First-principles data

crystal, space group, system, theory, remark, isotropic ⁶⁹Ga hyperfine coupling a [MHz], axial ⁶⁹Ga hyperfine coupling b (A∥ = a + 2b) [MHz]
wurtzite gallium nitride, "P63mc, hexagonal", "point defect Ge(N), charge +1, spin 1, about C3v symmetry, nucleus: Ga with 3 N at 1.90 to 1.92 Å and 1 Ge at 2.35 Å, 2.35 Å from the atom with the most spin, mean of 3 alike", r2SCAN on HSE06 geometries, the isotropic part lacks core polarization; in a test radical the isotropic part was over 25% off the all-electron value, 11.7, 26.0